First-principles data

| crystal | symmetry | system | method | result |
|---|---|---|---|---|
| HfTiV2O8 | Cmm2, #35 | +2.4% uniaxial strain along [100] | DFT-PBE | longest V bond length in the first coordination shell 2.048 angstrom; mean ε_trans -0.760 % |
| GaVS4 | Cmcm, #63 | +1.6% biaxial strain in the (001) plane | DFT-PBEsol | longest V bond length in the first coordination shell 2.241 angstrom; strain along the (001) plane normal -0.674 % |